{"formula": "Rh_Mo in MoSi2(10-11) (hexagonal, Si termination, site depth 1.2 Å)", "xc": "rev-vdW-DF2", "Rh height above the topmost atoms of the clean surface [Å]": -1.34, "off-centre displacement of the rhodium atom [Å]": 0.15, "nearest-neighbor Rh–Si distance [Å]": 2.43, "q_Bader(Rh) [e]": -0.84, "maximum relaxation distance of any host atom [Å]": 0.12}
{"formula": "Rh in place of one Mo atom in the top plane of the Mo(111) surface", "xc": "rev-vdW-DF2", "Rh height above the topmost atoms of the clean surface [Å]": 0.00, "off-centre displacement of the rhodium atom [Å]": 0.00, "nearest-neighbor Rh–Mo distance [Å]": 2.48, "q_Bader(Rh) [e]": -0.72, "maximum relaxation distance of any host atom [Å]": 0.03}